DFT results

Within DFT-HSE06, Zr2Ti2CrN5 in I4mm (remark: not the ground state) is found to have a calculated band gap of 0.00 eV.
Within ωB97X, SiS in Imma is found to have a calculated band gap of 5.43 eV.
Within WC, ordered ZrIn₀.₅Al₀.₅ in P4/mmm is found to have a calculated band gap of 0.00 eV.
Within HSEsol, Pd₂Se₃ in Pbcn is found to have a calculated band gap of 0.00 eV.
Within HSE03, the (110) facet of Ru₅Hf₄Y in P4/mmm (film 9.1 angstroms in thickness) is found to have a calculated band gap of 0.00 eV.
The (010) facet of GaBiO₃ in Pmc2₁ (film 11.8 angstroms in thickness) was studied in DFT-HSE06, where its calculated band gap equals 2.47 eV.
The (010) facet of Rh₅Si₃ in Pbam (film 15.2 angstroms in thickness) was studied in DFT-PBEsol, where its calculated band gap equals 0.00 eV.
MgBa₂F₆ in I4/mmm was studied in HSE12s+SOC, where its calculated band gap equals 9.51 eV.
Within DFT (LDA), LuY₂La₂P₅ in C2/m is found to have a calculated band gap of 0.00 eV.
Zr2TiFe2Cu in I4/mmm was studied in DFT (LDA), where its calculated band gap equals 0.00 eV.
Within revPBE0, Au₃KCs₂C₆ in C2/m is found to have a calculated band gap of 3.61 eV.
A (110) surface slab of AlRh₂Nb (≈8 Å thick, Al → Cd substitution at the outermost Al sites) was studied in DFT-PBEsol, where its calculated band gap equals 0.00 eV.
The (110) facet of Al₂Se₃ in Imm2 (film 7.3 angstroms in thickness) was studied in HSE03, where its calculated band gap equals 3.19 eV. In the lab, bulk Al2Se3 (α) shows a band gap of 3.1 eV.
ZrHfSr₂Sb₄ in P2/m was studied in DFT-HSE06, where its calculated band gap equals 0.00 eV.
A (100) surface slab of Ga₂Rh₂Y (ca. 8 Å thick, in the ordered crystal's own setting) was studied in DFT-HSE06, where its calculated band gap equals 0.00 eV.
Within rMS-RPBEl, a (110) film of HfPtNiIn (about 9 Å thick, with Sn for the outermost In) is found to have a calculated band gap of 0.00 eV.
Within r2SCAN-L, BaPdS6 in P-1 is found to have a calculated band gap of 1.11 eV.
Within HISS, the (11-20) facet of Al₄GaN₂As₃ in R3m (film 5.5 angstroms in thickness) (remark: doubtful: the cells may differ in a second way, such as a distortion that only some of them made, so their differences needn't come from the stated change) is found to have a calculated band gap of 1.50 eV.
Within DFT-PBEsol, the (100) facet of Co₂CaSi₂N in I4/mmm (film 7.4 angstroms in thickness) is found to have a calculated band gap of 0.00 eV.
An isolated sheet of Co₂MnSe₆ in C2/m (2-layer) was studied in MS-B86bl, where its calculated band gap equals 0.00 eV.
Within DFT-HSE06, the (010) facet of MnCoS₃ in P2₁/m (film 8.2 angstroms in thickness) is found to have a calculated band gap of 0.00 eV.
Within HSE12, SiGeC2 in Pmn21 is found to have a calculated band gap of 3.10 eV.
TiZrMg₄O₈ in P-1 was studied in DFT-PBEsol, where its calculated band gap equals 2.99 eV.
Within DFT-r2SCAN, the (100) facet of TaAgSrS₄ in P2₁/m (film 11.8 angstroms in thickness) is found to have a calculated band gap of 2.02 eV.